Calculated properties

We ran TASK on N_O near the a-Al₂O₃/a-InGa₃Zn₂O₈ interface (site with 2 Al and 1 Ga neighbors in amorphous Al₂O₃, 1.8 Å away from interface 1) (remark: one site in one model; the glass itself may hold the carrier; includes a wider rearrangement of the stack; the same calculation in HSE06 missed its lab check) and found that its +2/+1 trap level above the valence band edge of amorphous InGa₃Zn₂O₈ is 0.58 eV. We ran r²SCAN+rVV10 on the band of the symmetric Si-C stretch of CH3 bonded to Si (the higher in wavenumber of 2 such; one mode per cell) at the reacting site after the step N-H* + SiMe3(NMe2) → N-SiMe3* + HNMe2 on (10-10) surface of AlN with one NH₂ group bonded to each outermost aluminum and one hydrogen atom to each outermost nitrogen (A_cell = 0.9 nm²) (remark: the product may have lower forms; less sure, as it couples to atoms that were held) and found that its proportion of the band due to the named motion is 28 %. We ran HSE06 ΔSCF on r²SCAN geometries on Ga on Si's site next to Ti on Si's site in 4H-SiC (P63mc) (4H polytype, charge -1, on the Si site with 4 C at 1.89 to 1.90 Å and the Si site with 4 C at 1.88 to 1.89 Å, atom: Ga with 4 C at 2.00 to 2.01 Å, part of the defect) (remark: such values missed their lab check, which had only other elements) and found that its Ga 2p core-level binding energy shift relative to substitutional Ga on the Si site in charge state -1 is 0.09 eV. We ran DFT (r2SCAN) on H in an interstitial position in rhombohedral lanthanum aluminum oxide (charge -1, Ci symmetry, atom: the defect's H, with 2 La and 4 O as neighbours) and found that its highest single-atom vibrational wavenumber with all other atoms frozen is 2046 cm-1, its single-atom vibrational frequency along the axis of intermediate stiffness with all other atoms frozen is 1079 cm-1 and its Einstein wavenumber along the softest principal axis (all other atoms fixed) is 1053 cm-1. When a loss peak (mostly the O-H stretch of hydrogen-bonded OH bonded to Si) in the infrared difference spectrum (after less before, reacting groups only, field normal to the surface, 20 cm-1 line width) of the step O-MoOCl3* + NH3 → O-MoOCl2(NH2)* + HCl (earlier: MoOCl4 binds at O-H and loses Cl as HCl) on low-cristobalite SiO₂(101) (single-silanol coverage: 4.9 nm⁻²) (A_cell = 1.6 nm²) is calculated with r²SCAN+rVV10 (remark: not checked against measurements; the product may have lower forms), the decrease in IR intensity per cell (single-line equivalent, matched by peak height) is 45 km/mol. We ran transition-state theory on rev-vdW-DF2//r²SCAN+rVV10 on the reaction O-H* + ZnEt2 → O-ZnEt* + C2H6 (first ligand exchange) on amorphous HfO₂ with 6.7 OH groups per square nanometer (lateral cell area of 1.19 nm²) (remark: r2SCAN+rVV10 missed its lab check on barriers; one patch of a glass that a learned potential made) and found that its log10 of the number of barrier crossings per second per free site from the gas at 1 Torr, 100 °C is 2.9, its log10 of the number of barrier crossings per second per free site from the gas at 1 Torr, 200 °C is 2.2, its log10 of the number of barrier crossings per second per free site from the gas at 1 Torr, 300 °C is 1.8, its log10 of the number of barrier crossings per second per free site from the gas at 1 Torr, 400 °C is 1.6, its log10 of the rate constant in s⁻¹ from the adsorbed state at 100 °C is 6.2 and its log10 of the rate constant in s⁻¹ from the adsorbed state at 200 °C is 7.5. We ran DFT (r2SCAN) on a substitutional Hf dopant in Ti (titanium) (P6₃/mmc) (remark: not checked against measurements) and found that its heat of solution of Hf from bulk hafnium is 0.16 eV. We ran RPBE//rev-vdW-DF2 on atomic O on the (110) facet of CoAl terminated by both Al and Co, precovered with 3.3 Al(CH₃) per square nanometre (lateral cell area: 0.91 nm²) (remark: the same calculation in rev-vdW-DF2 missed its lab check on clean surfaces; the program warned about an electronic state) and found that its ΔE_f [H₂O(g)/H₂(g) reference] is -0.46 eV and its change in adsorption energy relative to the clean surface (positive = weaker binding) is -0.15 eV. When H elimination from adsorbed AlH(CH₃)₂ to adsorbed Al(CH₃)₂ on Al-terminated RuAl(100) carrying 2.5 EtCp/nm² (lateral cell area: 1.61 nm²) is calculated with optB88-vdW//rev-vdW-DF2 (remark: the same calculation in rev-vdW-DF2 missed its lab check on clean surfaces' barriers; the layer rearranges into a higher form than its reference, and a lower one may exist; an adsorbed state may be short-lived; the search may have missed a lower arrangement of the layer), the activation energy of the reverse reaction from the separately adsorbed products is 0.49 eV. We ran DD-PBE0 on amorphous indium tungsten oxide (In:W = 5:1 in atomic ratio) with interstitial hydrogen (number of atoms: 165, sample index: 4, Fermi level: CBM, reference: ½H₂) (remark: a learned potential made the glass; not checked against measurements; includes a lasting rearrangement of the glass) and found that its formation energy at the energetically preferred site for a hydroxyl beside a pair of trapped electrons, net charge -1 is -0.94 eV. We ran DFT-PBEsol on the band of the Ge-H stretch of GeH bonded to Ge and two Si (one mode per cell) at the reacting site after the step PH3(g) → PH2* + H* (at two bonded surface atoms (bare Ge and bare Ge)) on Si(110) slab with H atoms on the remaining surface sites (A_cell = 1.3 nm²) (remark: the product may have lower forms) and found that its harmonic frequency is 2002 cm-1. We ran LDA on r²SCAN+rVV10 geometries on a Pca2_1 ZrO₂ (100) slab in vacuum (6 cation layers) (1×2 surface cell, polar axis c, bare, 1 Y on the Zr sublattice and 1 interstitial H per 51 Å² cell, dopants in the outermost cation layer) (remark: not checked against measurements; the doped film is only metastable) and found that its doping energy with bixbyite Y₂O₃ and H₂O as reservoirs and monoclinic ZrO₂ as product phase is -1.548 eV per Y and its doping-induced shift of the dopant-side vacuum level relative to the far-side vacuum level is -1.12 eV.